Calculated properties

When a homonuclear pair of neutral zinc atoms in isolation (lowest electronic state found, classical scattering by the repulsive part of the potential, by centre-of-mass energy) is calculated with scalar-relativistic PBE0 (remark: not checked against measurements), the momentum-transfer cross section (at 100 eV) is 3.64 Å², the momentum-transfer cross section (at 300 eV) is 2.29 Å², the momentum-transfer cross section (at 1000 eV) is 1.22 Å² and the momentum-transfer cross section (at 3000 eV) is 0.615 Å². When an isolated neutral Mg–V atom pair (lowest electronic state found, classical scattering by the repulsive part of the potential, by centre-of-mass energy) is calculated with scalar-relativistic MP2 (remark: not checked against measurements; less sure, as one determinant describes the pair poorly), the momentum-transfer cross section (at 100 eV) is 3.03 Å², the momentum-transfer cross section (at 300 eV) is 1.63 Å², the momentum-transfer cross section (at 1000 eV) is 0.729 Å² and the momentum-transfer cross section (at 3000 eV) is 0.327 Å². We ran scalar-relativistic CCSD(T) on an isolated neutral Hg–Pb atom pair (lowest electronic state found, classical scattering by the repulsive part of the potential, by centre-of-mass energy) (remark: not checked against measurements) and found that its momentum-transfer cross section (at 100 eV) is 6.33 Å² and its momentum-transfer cross section (at 300 eV) is 4.23 Å². When an isolated neutral O–Ti atom pair (lowest electronic state found, classical scattering by the repulsive part of the potential, by centre-of-mass energy) is calculated with scalar-relativistic LDA (remark: not checked against measurements), the momentum-transfer cross section (at 100 eV) is 1.94 Å², the momentum-transfer cross section (at 300 eV) is 1.18 Å², the momentum-transfer cross section (at 1000 eV) is 0.569 Å² and the momentum-transfer cross section (at 3000 eV) is 0.232 Å². We ran scalar-relativistic Hartree-Fock on an isolated neutral Ga–Ta atom pair (lowest electronic state found, classical scattering by the repulsive part of the potential, by centre-of-mass energy) (remark: not checked against measurements) and found that its momentum-transfer cross section (at 100 eV) is 4.57 Å², its momentum-transfer cross section (at 300 eV) is 2.87 Å², its momentum-transfer cross section (at 1000 eV) is 1.63 Å² and its momentum-transfer cross section (at 3000 eV) is 0.918 Å². We ran scalar-relativistic MP2 on an isolated neutral Mg–Ti atom pair (lowest electronic state found, classical scattering by the repulsive part of the potential, by centre-of-mass energy) (remark: not checked against measurements) and found that its momentum-transfer cross section (at 100 eV) is 3.10 Å², its momentum-transfer cross section (at 300 eV) is 1.63 Å², its momentum-transfer cross section (at 1000 eV) is 0.724 Å² and its momentum-transfer cross section (at 3000 eV) is 0.320 Å². When an isolated neutral C–Na atom pair (lowest electronic state found, classical scattering by the repulsive part of the potential, by centre-of-mass energy) is calculated with scalar-relativistic MP2 (remark: not checked against measurements), the momentum-transfer cross section (at 100 eV) is 1.52 Å², the momentum-transfer cross section (at 300 eV) is 0.775 Å², the momentum-transfer cross section (at 1000 eV) is 0.314 Å² and the momentum-transfer cross section (at 3000 eV) is 0.106 Å². When an isolated neutral Li–K atom pair (lowest electronic state found, classical scattering by the repulsive part of the potential, by centre-of-mass energy) is calculated with scalar-relativistic Hartree-Fock (remark: not checked against measurements), the momentum-transfer cross section (at 100 eV) is 1.78 Å², the momentum-transfer cross section (at 300 eV) is 0.768 Å², the momentum-transfer cross section (at 1000 eV) is 0.285 Å² and the momentum-transfer cross section (at 3000 eV) is 0.0922 Å².